Simulation summary

We ran rev-vdW-DF2 on Hacac on Mo(110) (Hacac: acetylacetone (enol)) (remark: this method missed its lab check on binding energies) and found that its ΔG_ads (harmonic approximation, 200 °C, 10 Pa) is -1.08 eV, its ΔG_ads (harmonic approximation, 300 °C, 10 Pa) is -0.76 eV and its ΔG_ads (harmonic approximation, 400 °C, 10 Pa) is -0.44 eV.

When cyclo[CH2CH2CH2CH2CH2] adsorbed on N-terminated ε-TaN(10-11) is calculated with rev-vdW-DF2 (remark: this method missed its lab check on binding energies), the ΔG_ads (harmonic approximation, 200 °C, 10 Pa) is 0.44 eV, the ΔG_ads (harmonic approximation, 300 °C, 10 Pa) is 0.69 eV and the ΔG_ads (harmonic approximation, 400 °C, 10 Pa) is 0.93 eV.

We ran optB88-vdW//rev-vdW-DF2 on adsorbed AlH2F on W(110) (remark: the same calculation in rev-vdW-DF2 missed its lab check on binding energies; some starts fell apart, so it may be short-lived) and found that its ΔG_ads (harmonic approximation, 200 °C, 10 Pa) is -1.92 eV, its ΔG_ads (harmonic approximation, 300 °C, 10 Pa) is -1.68 eV and its ΔG_ads (harmonic approximation, 400 °C, 10 Pa) is -1.43 eV.

When atomic I adsorbed on Al/Ni-terminated NiAl(110) is calculated with r2SCAN+rVV10//rev-vdW-DF2 (remark: the same calculation in rev-vdW-DF2 missed its lab check on binding energies), the ΔG_ads (harmonic approximation, 200 °C, 10 Pa) is -1.92 eV, the ΔG_ads (harmonic approximation, 300 °C, 10 Pa) is -1.71 eV and the ΔG_ads (harmonic approximation, 400 °C, 10 Pa) is -1.51 eV.

We ran rev-vdW-DF2 on I(ads) on tetragonal MoSi2(112), Si-terminated (remark: this method missed its lab check on binding energies) and found that its ΔG_ads (harmonic approximation, 200 °C, 10 Pa) is -1.73 eV, its ΔG_ads (harmonic approximation, 300 °C, 10 Pa) is -1.52 eV and its ΔG_ads (harmonic approximation, 400 °C, 10 Pa) is -1.32 eV.

When O2 on Ni/Si-terminated NiSi(111) is calculated with r2SCAN+rVV10//rev-vdW-DF2 (remark: the same calculation in rev-vdW-DF2 missed its lab check on binding energies), the ΔG_ads (harmonic approximation, 200 °C, 10 Pa) is -1.96 eV, the ΔG_ads (harmonic approximation, 300 °C, 10 Pa) is -1.72 eV and the ΔG_ads (harmonic approximation, 400 °C, 10 Pa) is -1.47 eV.

We ran rev-vdW-DF2 on C2H4 adsorbed on Si-terminated IrSi(011) (axes b < a < c) (remark: this method missed its lab check on binding energies) and found that its ΔG_ads (harmonic approximation, 200 °C, 10 Pa) is 0.11 eV, its ΔG_ads (harmonic approximation, 300 °C, 10 Pa) is 0.37 eV and its ΔG_ads (harmonic approximation, 400 °C, 10 Pa) is 0.62 eV.

When Al(CH3)2Cl adsorbed on Rh(111) is calculated with RPBE//rev-vdW-DF2 (remark: the same calculation in rev-vdW-DF2 missed its lab check on binding energies; some starts fell apart, so it may be short-lived), the ΔG_ads (harmonic approximation, 200 °C, 10 Pa) is 0.72 eV, the ΔG_ads (harmonic approximation, 300 °C, 10 Pa) is 1.00 eV and the ΔG_ads (harmonic approximation, 400 °C, 10 Pa) is 1.27 eV.

When cyclo-C(CH2CH3)CH2CH2CHCHCH_ads at the Ru(10-11) surface is calculated with RPBE//rev-vdW-DF2 (remark: the same calculation in rev-vdW-DF2 missed its lab check on binding energies), the ΔG_ads (harmonic approximation, 200 °C, 10 Pa) is 0.54 eV, the ΔG_ads (harmonic approximation, 300 °C, 10 Pa) is 0.84 eV and the ΔG_ads (harmonic approximation, 400 °C, 10 Pa) is 1.13 eV.

We ran rev-vdW-DF2 on adsorbed CH3C(CH3)NC(CH3)O on Cu(111) (remark: this method missed its lab check on binding energies) and found that its ΔG_ads (harmonic approximation, 200 °C, 10 Pa) is 0.70 eV, its ΔG_ads (harmonic approximation, 300 °C, 10 Pa) is 1.02 eV and its ΔG_ads (harmonic approximation, 400 °C, 10 Pa) is 1.33 eV.

We ran RPBE//rev-vdW-DF2 on CH3I adsorbed on Al/Sc-terminated Al3Sc(111) (remark: the same calculation in rev-vdW-DF2 missed its lab check on binding energies) and found that its ΔG_ads (harmonic approximation, 200 °C, 10 Pa) is 0.88 eV, its ΔG_ads (harmonic approximation, 300 °C, 10 Pa) is 1.10 eV and its ΔG_ads (harmonic approximation, 400 °C, 10 Pa) is 1.31 eV.

We ran r2SCAN+rVV10//rev-vdW-DF2 on SiH3Cl bound to the Si-terminated (210) face of TiSi (unit cell with b < c < a) (remark: the same calculation in rev-vdW-DF2 missed its lab check on binding energies) and found that its ΔG_ads (harmonic approximation, 200 °C, 10 Pa) is -0.21 eV, its ΔG_ads (harmonic approximation, 300 °C, 10 Pa) is 0.05 eV and its ΔG_ads (harmonic approximation, 400 °C, 10 Pa) is 0.31 eV.